formula & symmetry & system & theory & result \\
\hline
Lu2Se3 (lutetium sesquiselenide) & No. 71 & (010) slab, 5.5 Å slab & PBEsol & valence band maximum below the vacuum level 5.74 eV \\
α-tellurium(IV) oxide (001) surface & No. 92 & 5.6 Å slab & PBE & E_vac − E_CBM 4.46 eV \\